## GaNi₂Sc (Fm-3m)
DFT-r2SCAN results
particle elongation (Gibbs–Wulff construction): 1
Wulff shape flatness: 1
average surface energy of the equilibrium crystal shape: 1.506 J m-2
formation energy at a particle size of 5 nm: -0.395 eV atom⁻¹
sphericity Ψ of the equilibrium particle shape: 0.91

## GaN₂Y₃ (P6₃/mmc)
DFT-r2SCAN results
particle elongation (Gibbs–Wulff construction): 1.52
Wulff shape flatness: 1
Wulff area fraction of the main facet family: 54 %
average surface energy of the equilibrium crystal shape: 1.252 J m-2
formation energy at a particle size of 5 nm: -1.260 eV atom⁻¹
sphericity Ψ of the equilibrium particle shape: 0.92

## Hf5CuPb3 (P63/mcm)
DFT-r2SCAN results
particle elongation (Gibbs–Wulff construction): 1.13
Wulff shape flatness: 1
Wulff area fraction of the main facet family: 52 %
average surface energy of the equilibrium crystal shape: 1.35 J m-2
formation energy at a particle size of 5 nm: 0.054 eV atom⁻¹
sphericity Ψ of the equilibrium particle shape: 0.93

## OTi₆ (P-31c)
DFT-r2SCAN results
particle elongation (Gibbs–Wulff construction): 1.02
Wulff shape flatness: 1
Wulff area fraction of the main facet family: 38.8 %
average surface energy of the equilibrium crystal shape: 2.18 J m-2
formation energy at a particle size of 5 nm: -0.625 eV atom⁻¹
sphericity Ψ of the equilibrium particle shape: 0.95

## Al₆Ni₅ (Immm)
DFT-r2SCAN results
particle elongation (Gibbs–Wulff construction): 1.02
Wulff shape flatness: 1.01
average surface energy of the equilibrium crystal shape: 1.792 J m-2
formation energy at a particle size of 5 nm: -0.457 eV atom⁻¹
sphericity Ψ of the equilibrium particle shape: 0.93

## Cu₄Sc₃Si₄ (Immm)
DFT-r2SCAN results
particle elongation (Gibbs–Wulff construction): 1
Wulff shape flatness: 1.116
Wulff area fraction of the main facet family: 42 %
average surface energy of the equilibrium crystal shape: 1.66 J m-2
formation energy at a particle size of 5 nm: -0.456 eV atom⁻¹
sphericity Ψ of the equilibrium particle shape: 0.94

## A15 IrNb₃
DFT-r2SCAN results
particle elongation (Gibbs–Wulff construction): 1
Wulff shape flatness: 1
average surface energy of the equilibrium crystal shape: 2.827 J m-2
formation energy at a particle size of 5 nm: -0.121 eV atom⁻¹
sphericity Ψ of the equilibrium particle shape: 0.99

## SSc₃Te₂ (Immm)
DFT-r2SCAN results
particle elongation (Gibbs–Wulff construction): 1.18
Wulff shape flatness: 1.031
Wulff area fraction of the main facet family: 48 %
average surface energy of the equilibrium crystal shape: 0.43 J m-2
formation energy at a particle size of 5 nm: -1.441 eV atom⁻¹
sphericity Ψ of the equilibrium particle shape: 0.83

## Cu₃La₂Zn₂ (Cmcm)
r2SCAN+rVV10 results
particle elongation (Gibbs–Wulff construction): 1.01
Wulff shape flatness: 1.01
Wulff area fraction of the main facet family: 37 %
average surface energy of the equilibrium crystal shape: 1.21 J m-2
formation energy at a particle size of 5 nm: -0.042 eV atom⁻¹
sphericity Ψ of the equilibrium particle shape: 0.95

## Hf₅N₅Sc (C2/m)
r2SCAN+rVV10 results
particle elongation (Gibbs–Wulff construction): 1.01
Wulff shape flatness: 1.02
Wulff area fraction of the main facet family: 32 %
average surface energy of the equilibrium crystal shape: 2.04 J m-2
formation energy at a particle size of 5 nm: -1.665 eV atom⁻¹
sphericity Ψ of the equilibrium particle shape: 0.83

## stannite copper cadmium germanium selenide
DFT-r2SCAN results
particle elongation (Gibbs–Wulff construction): 1
Wulff shape flatness: 1.521
Wulff area fraction of the main facet family: 36 %
average surface energy of the equilibrium crystal shape: 0.43 J m-2
formation energy at a particle size of 5 nm: -0.337 eV atom⁻¹
sphericity Ψ of the equilibrium particle shape: 0.92

## ordered In₀.₅Al₀.₅Bi (I-42d)
r2SCAN+rVV10 results
particle elongation (Gibbs–Wulff construction): 1
Wulff shape flatness: 1.01
average surface energy of the equilibrium crystal shape: 0.516 J m-2
formation energy at a particle size of 5 nm: 0.135 eV atom⁻¹
sphericity Ψ of the equilibrium particle shape: 0.95

## OZn₂Zr₄ (C2/m)
DFT-r2SCAN results
particle elongation (Gibbs–Wulff construction): 1.02
Wulff shape flatness: 1.11
Wulff area fraction of the main facet family: 22 %
average surface energy of the equilibrium crystal shape: 1.69 J m-2
formation energy at a particle size of 5 nm: -0.783 eV atom⁻¹
sphericity Ψ of the equilibrium particle shape: 0.95

## pyrochlore Gd₂Mo₂O₇
DFT-r2SCAN results
particle elongation (Gibbs–Wulff construction): 1
Wulff shape flatness: 1
average surface energy of the equilibrium crystal shape: 1.135 J m-2
formation energy at a particle size of 5 nm: -2.727 eV atom⁻¹

## Hf₃NY (Pmn2₁)
DFT-r2SCAN results
particle elongation (Gibbs–Wulff construction): 1.06
Wulff shape flatness: 1.195
Wulff area fraction of the main facet family: 36 %
average surface energy of the equilibrium crystal shape: 1.69 J m-2
formation energy at a particle size of 5 nm: -0.450 eV atom⁻¹
sphericity Ψ of the equilibrium particle shape: 0.94

## Nb₂TaW₂ (Cmcm)
DFT-r2SCAN results
particle elongation (Gibbs–Wulff construction): 1.01
Wulff shape flatness: 1.04
average surface energy of the equilibrium crystal shape: 2.85 J m-2
formation energy at a particle size of 5 nm: 0.338 eV atom⁻¹
sphericity Ψ of the equilibrium particle shape: 0.94

## CoFe₂Sn₃ (Cmmm)
DFT-r2SCAN results
particle elongation (Gibbs–Wulff construction): 1.03
Wulff shape flatness: 1.038
average surface energy of the equilibrium crystal shape: 0.96 J m-2
formation energy at a particle size of 5 nm: 0.226 eV atom⁻¹
sphericity Ψ of the equilibrium particle shape: 0.93

## Ca₂Hf₇O₁₆ (R-3)
DFT-r2SCAN results
particle elongation (Gibbs–Wulff construction): 1.19
Wulff shape flatness: 1
Wulff area fraction of the main facet family: 80 %
average surface energy of the equilibrium crystal shape: 1.13 J m-2
formation energy at a particle size of 5 nm: -3.618 eV atom⁻¹
sphericity Ψ of the equilibrium particle shape: 0.85

## RhZnZr (Cmcm)
DFT-r2SCAN results
particle elongation (Gibbs–Wulff construction): 1.07
Wulff shape flatness: 1.115
Wulff area fraction of the main facet family: 28 %
average surface energy of the equilibrium crystal shape: 1.78 J m-2
formation energy at a particle size of 5 nm: -0.500 eV atom⁻¹
sphericity Ψ of the equilibrium particle shape: 0.95

## Ge₂Mn₂Y (I4/mmm)
DFT-r2SCAN results
particle elongation (Gibbs–Wulff construction): 1
Wulff shape flatness: 1.35
average surface energy of the equilibrium crystal shape: 1.076 J m-2
formation energy at a particle size of 5 nm: -0.424 eV atom⁻¹

## TeZr₃ (I-4)
r2SCAN+rVV10 results
particle elongation (Gibbs–Wulff construction): 1
Wulff shape flatness: 1.106
Wulff area fraction of the main facet family: 27 %
average surface energy of the equilibrium crystal shape: 1.58 J m-2
formation energy at a particle size of 5 nm: -0.323 eV atom⁻¹
sphericity Ψ of the equilibrium particle shape: 0.97

## Ba₂Se₃Zn (Pnma)
DFT-r2SCAN results
particle elongation (Gibbs–Wulff construction): 1.16
Wulff shape flatness: 1.04
Wulff area fraction of the main facet family: 44 %
average surface energy of the equilibrium crystal shape: 0.421 J m-2
formation energy at a particle size of 5 nm: -1.775 eV atom⁻¹
sphericity Ψ of the equilibrium particle shape: 0.89

## Ge₂O₆Si (Ibam)
DFT-r2SCAN results
remark: with most of the surface rearranged
particle elongation (Gibbs–Wulff construction): 1.02
Wulff shape flatness: 1.093
Wulff area fraction of the main facet family: 54 %
average surface energy of the equilibrium crystal shape: 1.03 J m-2
formation energy at a particle size of 5 nm: -2.011 eV atom⁻¹
sphericity Ψ of the equilibrium particle shape: 0.88

## BaF₇GaZn (P2₁/c)
DFT-r2SCAN results
particle elongation (Gibbs–Wulff construction): 1.14
Wulff shape flatness: 1.3
Wulff area fraction of the main facet family: 25 %
average surface energy of the equilibrium crystal shape: 0.52 J m-2
formation energy at a particle size of 5 nm: -3.195 eV atom⁻¹
sphericity Ψ of the equilibrium particle shape: 0.907